First-principles data

1. reaction cymene* + O* → cyclo[C(CH(CH2)(CH3))CHCHC(CH3)CHCH]* + OH* on Ru(10-15), cymene: p-cymene: rev-vdW-DF2 r(C···H) of the scissile bond in the transition structure 1.52 Å, transition-state H–O distance for the bond being formed 1.23 Å, abs(ν_imag) at the TS, rigid slab 1408 cm-1, net Bader charge of the adsorbate at the transition state -1.03 e, zero-point energy correction to the forward activation energy -0.17 eV